First-principles data

Zn-Ga-Al compound ZnGa₂Al [P4/mmm] by DFT-r2SCAN → volume-specific absorption cross-section σ_abs/V of a small sphere in H₂O (400–700 nm) 2.2 μm²/μm³, volume-specific absorption cross-section σ_abs/V of a small sphere in H₂O (700–1350 nm) 0.84 μm²/μm³
Nb [P6₃/mmc] by DFT-r2SCAN → volume-specific absorption cross-section σ_abs/V of a small sphere in H₂O (400–700 nm) 9.6 μm²/μm³, volume-specific absorption cross-section σ_abs/V of a small sphere in H₂O (700–1350 nm) 2.7 μm²/μm³
V-Mo-Rh compound VMoRh₆ [P4/mmm] by DFT-r2SCAN → volume-specific absorption cross-section σ_abs/V of a small sphere in H₂O (400–700 nm) 5.8 μm²/μm³, volume-specific absorption cross-section σ_abs/V of a small sphere in H₂O (700–1350 nm) 1.9 μm²/μm³
Sc-Zr-Ru compound Sc₅ZrRu₆ [Immm] by DFT-r2SCAN → volume-specific absorption cross-section σ_abs/V of a small sphere in H₂O (400–700 nm) 13 μm²/μm³, volume-specific absorption cross-section σ_abs/V of a small sphere in H₂O (700–1350 nm) 10 μm²/μm³
Hf-Pt-Ag compound Hf₄PtAg [P4/mmm] by DFT-r2SCAN → volume-specific absorption cross-section σ_abs/V of a small sphere in H₂O (400–700 nm) 14 μm²/μm³, volume-specific absorption cross-section σ_abs/V of a small sphere in H₂O (700–1350 nm) 4.9 μm²/μm³
Na₂Ca₂Ta₃O₁₀ (sodium calcium tantalum oxide) [I4/mmm] by DFT-r2SCAN → volume-specific absorption cross-section σ_abs/V of a small sphere in H₂O (400–700 nm) 1.9 μm²/μm³, volume-specific absorption cross-section σ_abs/V of a small sphere in H₂O (700–1350 nm) 23 μm²/μm³
Sc2Ru5GeB2 [P4/mbm] by DFT-r2SCAN → volume-specific absorption cross-section σ_abs/V of a small sphere in H₂O (400–700 nm) 11 μm²/μm³, volume-specific absorption cross-section σ_abs/V of a small sphere in H₂O (700–1350 nm) 7.7 μm²/μm³
Hf-In compound Hf₄In₃ [P6/mmm] by DFT-r2SCAN → volume-specific absorption cross-section σ_abs/V of a small sphere in H₂O (400–700 nm) 15 μm²/μm³, volume-specific absorption cross-section σ_abs/V of a small sphere in H₂O (700–1350 nm) 4.9 μm²/μm³
IrGe (iridium germanide) [Pnma] by DFT-r2SCAN → volume-specific absorption cross-section σ_abs/V of a small sphere in H₂O (400–700 nm) 12 μm²/μm³, volume-specific absorption cross-section σ_abs/V of a small sphere in H₂O (700–1350 nm) 7.4 μm²/μm³
Sn₆AsTe₃Se₂ [C2/m] by r²SCAN+rVV10 → volume-specific absorption cross-section σ_abs/V of a small sphere in H₂O (400–700 nm) 8.5 μm²/μm³, volume-specific absorption cross-section σ_abs/V of a small sphere in H₂O (700–1350 nm) 1.5 μm²/μm³
TaNb₂S₆ (tantalum niobium sulfide) [C2/m] by r²SCAN+rVV10 → volume-specific absorption cross-section σ_abs/V of a small sphere in H₂O (400–700 nm) 20 μm²/μm³, volume-specific absorption cross-section σ_abs/V of a small sphere in H₂O (700–1350 nm) 6.2 μm²/μm³
Sc-Ir-Pt-In compound ScIrPtIn [I4̄m2] by DFT-r2SCAN → volume-specific absorption cross-section σ_abs/V of a small sphere in H₂O (400–700 nm) 16 μm²/μm³, volume-specific absorption cross-section σ_abs/V of a small sphere in H₂O (700–1350 nm) 3.7 μm²/μm³